Task: estimate the r²SCAN result for a tin-for-titanium substitution (SnTi) in titanium disilicide in Cmcm.
Answer: Bader charge on Sn 0.52 e, local magnetic moment on Sn 0 μB, relaxation volume ΔV_rel 17.4 Å^3, closest Sn-Si contact 2.68 Å and closest Sn-Ti contact 3.38 Å